1. ScTa5C5 in C2/m: r²SCAN shear modulus of elasticity 178 GPa, Young's modulus E 440 GPa
2. CsRe6Se8I3 in P21/c: r²SCAN+rVV10 shear modulus of elasticity 10 GPa, Young's modulus E 26 GPa
3. Ta11VN12 in R32: r²SCAN shear modulus of elasticity 255 GPa, Young's modulus E 618 GPa
4. BaHf3N4 in P63/mmc: r²SCAN shear modulus of elasticity 129 GPa, Young's modulus E 316 GPa
5. scandium selenite in P63/m: r²SCAN+rVV10 shear modulus of elasticity 15 GPa, Young's modulus E 38 GPa
6. ScTiGe4 in Amm2: r²SCAN+rVV10 shear modulus of elasticity 74 GPa, Young's modulus E 178 GPa
7. Sc3Rh2In3 in P-62m: r²SCAN+rVV10 shear modulus of elasticity 45 GPa, Young's modulus E 117 GPa
8. Ce2Ni2In in P4/mbm: r²SCAN shear modulus of elasticity 33 GPa, Young's modulus E 89 GPa
9. olivine-type Mn2SiS4 in Pnma: r²SCAN+rVV10 shear modulus of elasticity 32 GPa, Young's modulus E 83 GPa
10. stannite CZTS: r²SCAN+rVV10 shear modulus of elasticity 31 GPa, Young's modulus E 83 GPa
11. YZrRu2 in P4/mmm: r²SCAN+rVV10 shear modulus of elasticity 72 GPa, Young's modulus E 188 GPa
12. CsY2CuS4 in Cmcm: r²SCAN shear modulus of elasticity 34 GPa, Young's modulus E 85 GPa
13. Dy2CuGe4O12 in P-1: r²SCAN shear modulus of elasticity 44 GPa, Young's modulus E 116 GPa
14. Hf3Pd4As4 in Pm: r²SCAN shear modulus of elasticity 55 GPa, Young's modulus E 146 GPa
15. Sn3As4 in P-43m: r²SCAN+rVV10 shear modulus of elasticity 26 GPa, Young's modulus E 66 GPa
16. Ti4AlC3 in P63/mmc: r²SCAN shear modulus of elasticity 150 GPa, Young's modulus E 353 GPa
17. MnRu4Ga3 in Im-3m: r²SCAN shear modulus of elasticity 108 GPa, Young's modulus E 279 GPa
18. PbZr2O2 in I4/mmm: r²SCAN+rVV10 shear modulus of elasticity 44 GPa, Young's modulus E 118 GPa
19. In2SeS5 in P1: r²SCAN+rVV10 shear modulus of elasticity 9 GPa, Young's modulus E 23 GPa
20. Ta6W in R-3: r²SCAN+rVV10 shear modulus of elasticity 77 GPa, Young's modulus E 208 GPa
21. Li3Pd3Be2 in P-62m: r²SCAN shear modulus of elasticity 41 GPa, Young's modulus E 107 GPa
22. Cu3ScO6 in Cmmm: r²SCAN shear modulus of elasticity 80 GPa, Young's modulus E 211 GPa
23. Th2HgC in R3m: r²SCAN shear modulus of elasticity 35 GPa, Young's modulus E 92 GPa
24. Zr2V3Si4 in Pnma: r²SCAN shear modulus of elasticity 119 GPa, Young's modulus E 291 GPa